- CdSn2CaO4 (Pm): DFT-LDA avg. NN distance at the Ca site (4 neighbors) 2.228 Å